PtFe (R-3m), +1.5% shear strain between [0001] and [1-100]
functional: GGA-PBE
mean distance to the nearest neighbour: 2.688 Å
shortest distance from Fe to its first shell of neighbours: 2.688 Å
longest distance from Fe to its first shell of neighbours: 2.728 Å